DFT results

Within SOGGA, a neutral arsenic vacancy (V$_{\mathrm{As}}$) (site 1 of 3) in Al$_6$PAs$_3$Sb$_2$ [P3m1] (48-atom cell, from the pure elements) is found to have an energy of formation of 2.98 eV.

A neutral gallium vacancy (V$_{\mathrm{Ga}}$) (site 1 of 2) in AlGa$_5$As$_6$ [P31m] (36-atom cell, from the pure elements) was studied in SOGGA (remark: doubtful: it includes the strain energy of another functional's geometry), where its energy of formation equals 3.29 eV.

Within HSE06, a neutral iron antisite on the rhodium site (Fe$_{\mathrm{Rh}}$) in RhFeBaP$_2$ [I$\bar{4}$m2] (25-atom cell, from the pure elements) (remark: doubtful: it includes the strain energy of another functional's geometry) is found to have an energy of formation of 1.86 eV.

Within r²SCAN, a neutral titanium vacancy (V$_{\mathrm{Ti}}$) (next to 6 N) in MoTiCN [P$\bar{3}$m1] (32-atom cell, from the pure elements) is found to have an energy of formation of 2.57 eV.

A neutral tin vacancy (V$_{\mathrm{Sn}}$) (site 2 of 2) in β-SnLi (24-atom cell, Li-rich) was studied in SevenNet-l3i5 (machine-learned potential), where its energy of formation equals -0.02 eV.

A neutral chromium interstitial (Cr$_{\mathrm{i}}$) in CuCrS$_2$ (copper chromium disulfide) [R3m] (28-atom cell, from the pure elements) was studied in PBEsol, where its energy of formation equals 1.48 eV.

Within r2SCAN+rVV10, a neutral selenium vacancy (V$_{\mathrm{Se}}$) (site 1 of 5) in W$_3$NbS$_3$Se$_5$ [Pm] (24-atom cell, from the pure elements) is found to have an energy of formation of 2.53 eV.

Within r2SCAN+D3(BJ)-ATM+SOC, a neutral Pd vacancy (5-fold site) in Sr2Pd3AgBi4 [P-4m2] (30-atom cell, from the pure elements) (remark: doubtful: it includes the strain energy of another functional's geometry) is found to have an energy of formation of 0.51 eV.

A neutral Mg vacancy (next to 1 Se and 3 Te) in Mg2Zn3Se4Te [R3m] (40-atom cell, from the pure elements) was studied in vdW-DF-cx (remark: doubtful: it includes the strain energy of another functional's geometry), where its energy of formation equals 2.63 eV.

Within r²SCAN, a neutral Ti-on-Nb antisite (site 2 of 2) in Nb2TiMoC4 [I-4m2] (32-atom cell, from the pure elements) is found to have an energy of formation of -0.97 eV.

A neutral bromine vacancy (V$_{\mathrm{Br}}$) in TlGeF$_2$Br [P$\bar{1}$] (30-atom cell, from the pure elements) was studied in r2SCAN+rVV10 (remark: doubtful: the cells may differ in a second way, such as a distortion that only some of them made, so their differences needn't come from the stated change), where its energy of formation equals 3.28 eV.

A neutral lanthanum vacancy (V$_{\mathrm{La}}$) in AuLaOS [Cmme] (32-atom cell, from the pure elements) was studied in PBEsol, where its energy of formation equals 9.89 eV.

Within r2SCAN+SOC, a neutral strontium vacancy (V$_{\mathrm{Sr}}$) in In$_6$AuSr$_2$ [P$\bar{3}$] (27-atom cell, from the pure elements) (remark: doubtful: it includes the strain energy of another functional's geometry) is found to have an energy of formation of 2.30 eV.

Within PET-OMat-S (machine-learned potential), a neutral barium vacancy (V$_{\mathrm{Ba}}$) (13-fold site) in Bi$_2$Ba$_5$P [P$\bar{1}$] (32-atom cell, from the pure elements) is found to have an energy of formation of 0.43 eV.

A neutral sulfur vacancy (V$_{\mathrm{S}}$) (site 1 of 3) in Ge$_8$S$_3$Se$_4$Te [Cm] (48-atom cell, from the pure elements) was studied in r²SCAN (remark: doubtful: it includes the strain energy of another functional's geometry), where its energy of formation equals 2.32 eV.

Within r²SCAN, a neutral Te vacancy in a sheet of Ni2TeSe3 (36-atom cell, from the pure elements) is found to have an energy of formation of 0.39 eV.

Within PBEsol, a neutral oxygen vacancy (V$_{\mathrm{O}}$) (4-fold site) in In$_2$Ag$_2$GeO$_6$ [C2/m] (33-atom cell, from the pure elements) is found to have an energy of formation of 3.29 eV.

Within HSE06, a neutral nickel vacancy (V$_{\mathrm{Ni}}$) in Sn$_2$CuNi [Pmma] (32-atom cell, from the pure elements) (remark: doubtful: it includes the strain energy of another functional's geometry) is found to have an energy of formation of 0.54 eV.

A neutral Al vacancy (next to 4 Al, 4 Cu and 4 Pt) in Pt3Cu2Al3 [P4mm] (32-atom cell, from the pure elements) was studied in PBEsol, where its energy of formation equals 1.73 eV.

A neutral titanium antisite on the vanadium site (Ti$_{\mathrm{V}}$) (next to 4 Ti and 4 V) in IrV$_2$Ti [F$\bar{4}$3m] (32-atom cell, from the pure elements) was studied in vdW-DF2 (remark: doubtful: it includes the strain energy of another functional's geometry), where its energy of formation equals 0.32 eV.

A neutral hafnium vacancy (V$_{\mathrm{Hf}}$) (site 2 of 2) in NbZr$_2$Hf$_2$S$_{10}$ [P3m1] (45-atom cell, from the pure elements) was studied in optB88-vdW (remark: doubtful: it includes the strain energy of another functional's geometry), where its energy of formation equals 7.74 eV.

Within r2SCAN+rVV10, a neutral barium antisite on the potassium site (Ba$_{\mathrm{K}}$) in V$_2$MnBaK$_2$O$_8$ [P$\bar{3}$m1] (28-atom cell, from the pure elements) is found to have an energy of formation of -0.98 eV.

The neutral oxygen interstitial (O$_{\mathrm{i}}$) in Pb$_2$CsF$_5$ [I4/mmm] (32-atom cell, from the pure elements) was studied in r²SCAN, where its energy of formation equals 1.38 eV.

Within SevenNet-l3i5 (machine-learned potential), a neutral bismuth vacancy (V$_{\mathrm{Bi}}$) in Bi$_2$RuZr$_6$ [P31m] (27-atom cell, from the pure elements) is found to have an energy of formation of 2.40 eV.

Within PBEsol, a neutral gold vacancy (V$_{\mathrm{Au}}$) (site 1 of 4) in Au$_8$Pd$_3$ [C2/m] (33-atom cell, Au-rich) is found to have an energy of formation of 1.09 eV.

Within PET-OMat-S (machine-learned potential), a neutral Si-on-Mn antisite (site 3 of 3) in Mn4Fe2GeSi [P-4m2] (32-atom cell, from the pure elements) is found to have an energy of formation of 1.30 eV.

A neutral hafnium vacancy (V$_{\mathrm{Hf}}$) (site 1 of 2) in MnHf$_3$N [Cmcm] (30-atom cell, from the pure elements) was studied in MACE-MPA-0 (machine-learned potential), where its energy of formation equals 3.65 eV.

Within r²SCAN, a neutral La-on-Mn antisite (site 1 of 3) in La2CuMn3Ge4 [P-4m2] (30-atom cell, from the pure elements) is found to have an energy of formation of 1.53 eV.

Within r²SCAN, a neutral oxygen vacancy (V$_{\mathrm{O}}$) (site 2 of 2) in Hf$_3$La$_2$O$_9$ [I23] (28-atom cell, from the pure elements) is found to have an energy of formation of 6.04 eV.

Within PBEsol, a neutral C interstitial in YbCd2Sb2 (ytterbium cadmium antimonide) [P-3m1] (supercell size: 30 atoms, reference: pure elements) is found to have an energy of formation of 6.29 eV.

A neutral nickel vacancy (V$_{\mathrm{Ni}}$) (4-fold site) in Ni$_6$ScP$_4$ [P$\bar{6}$m2] (33-atom cell, from the pure elements) was studied in LDA (remark: doubtful: it includes the strain energy of another functional's geometry), where its energy of formation equals 1.28 eV.

A neutral indium antisite on the ruthenium site (In$_{\mathrm{Ru}}$) (next to 4 In, 6 Ru and 4 Zr) in InRu$_3$Zr$_2$ [P4/mmm] (24-atom cell, from the pure elements) was studied in r²SCAN (remark: doubtful), where its energy of formation equals 1.46 eV.